{"formula": "Mg4FeRh5(101) surface", "sg": "No. 123", "case": "slab thickness = 6.0 Å", "xc": "PBEsol+DMFT", "largest long-lived d-shell local moment in the paramagnetic state [μB]": 2.987, "largest instantaneous d-shell moment m_inst [μB]": 3.121}
{"formula": "ZrTiZnSi", "sg": "No. 22", "xc": "PBEsol+DMFT", "largest long-lived d-shell local moment in the paramagnetic state [μB]": 0.216, "largest instantaneous d-shell moment m_inst [μB]": 1.658, "quasiparticle mass enhancement": 1.151}
{"formula": "RhCo3Pt2", "sg": "No. 164", "xc": "PBEsol+DMFT", "largest long-lived d-shell local moment in the paramagnetic state [μB]": 1.452, "largest instantaneous d-shell moment m_inst [μB]": 1.836, "quasiparticle mass enhancement": 3.120}
{"formula": "YMn2PN(100) surface", "sg": "No. 63", "case": "slab thickness = 3.6 Å", "xc": "PBEsol+DMFT", "largest long-lived d-shell local moment in the paramagnetic state [μB]": 3.979, "largest instantaneous d-shell moment m_inst [μB]": 4.065}
{"formula": "Ti4VC2N3", "sg": "No. 160", "xc": "PBEsol+DMFT", "largest long-lived d-shell local moment in the paramagnetic state [μB]": 0.324, "largest instantaneous d-shell moment m_inst [μB]": 1.835}
{"formula": "HfPtNi4", "sg": "No. 216", "case": "point defect Co_Pt, 1 out of 4", "xc": "PBEsol+DMFT", "largest long-lived d-shell local moment in the paramagnetic state [μB]": 1.614, "largest instantaneous d-shell moment m_inst [μB]": 1.853}
{"formula": "MoSi2-type Ti2Pd(101) surface", "case": "slab thickness = 5.9 Å", "xc": "PBEsol+DMFT", "largest long-lived d-shell local moment in the paramagnetic state [μB]": 0.508, "largest instantaneous d-shell moment m_inst [μB]": 1.768, "quasiparticle mass enhancement": 1.343}
{"formula": "Cr4Fe", "sg": "No. 87", "xc": "PBEsol+DMFT", "largest long-lived d-shell local moment in the paramagnetic state [μB]": 0.959, "largest instantaneous d-shell moment m_inst [μB]": 1.995, "quasiparticle mass enhancement": 1.694}
{"formula": "Heusler MnFe2Si", "xc": "PBEsol+DMFT", "largest long-lived d-shell local moment in the paramagnetic state [μB]": 2.698, "largest instantaneous d-shell moment m_inst [μB]": 3.035}
{"formula": "Rb2NbF6", "sg": "No. 164", "xc": "PBEsol+DMFT", "largest long-lived d-shell local moment in the paramagnetic state [μB]": 0.927, "largest instantaneous d-shell moment m_inst [μB]": 1.335}
{"formula": "TaVSi", "sg": "No. 189", "case": "neutral vanadium-on-silicon antisite (9-fold site), supercell of 27 atoms", "xc": "PBEsol+DMFT", "largest long-lived d-shell local moment in the paramagnetic state [μB]": 0.406, "largest instantaneous d-shell moment m_inst [μB]": 1.895}
{"formula": "Co2NiAg(100) surface", "sg": "No. 139", "case": "slab thickness = 7.1 Å", "xc": "PBEsol+DMFT", "largest long-lived d-shell local moment in the paramagnetic state [μB]": 1.643, "largest instantaneous d-shell moment m_inst [μB]": 1.866}
{"formula": "Sc3Hf3MnBi2", "sg": "No. 189", "xc": "PBEsol+DMFT", "largest long-lived d-shell local moment in the paramagnetic state [μB]": 0.651, "largest instantaneous d-shell moment m_inst [μB]": 2.061}
{"formula": "Hf2Ti7MnNb2N12", "sg": "Imma", "case": "far pair", "xc": "PBEsol+DMFT", "largest long-lived d-shell local moment in the paramagnetic state [μB]": 4.487, "largest instantaneous d-shell moment m_inst [μB]": 4.548}
{"formula": "chalcostibite CuSbS2", "sg": "Pnma", "case": "Ti substituting for Cu, 25% Ti", "xc": "PBEsol+DMFT", "largest long-lived d-shell local moment in the paramagnetic state [μB]": 0.323, "largest instantaneous d-shell moment m_inst [μB]": 1.564}
{"formula": "MnCoTe2", "sg": "P-4m2", "case": "sheet, 2 layers", "xc": "PBEsol+DMFT", "largest long-lived d-shell local moment in the paramagnetic state [μB]": 3.206, "largest instantaneous d-shell moment m_inst [μB]": 3.457}